compound & system & method & remark & result \\
\hline
perovskite (BaTiO₃)_8 containing 1 substitutional Cd at Ba positions & Cm structure under zero stress & r²SCAN+rVV10 & not checked against measurements; functionals give different space groups & share of O in the valence band edge 0.99; share of Ti in the conduction band edge 0.96 \\
perovskite BaZrO3 with 2 Y for Zr and 1 O vacancy in 8 formula units & lowest arrangement found, stress-free, space group Pmm2 & r²SCAN+rVV10 & not checked against measurements & share of O in the valence band edge 0.91; share of Y in the valence band edge 0.07; share of Y in the conduction band edge 0.59; share of O in the conduction band edge 0.22; share of Ba in the conduction band edge 0.17 \\
anatase TiO₂ co-doped with 1 La and 1 P on Ti sites per 16 formula units & relaxed to zero stress, lowest-energy configuration sampled, SG P1 & r²SCAN+rVV10 & not checked against measurements & share of O in the valence band edge 0.96; share of Ti in the conduction band edge 0.96 \\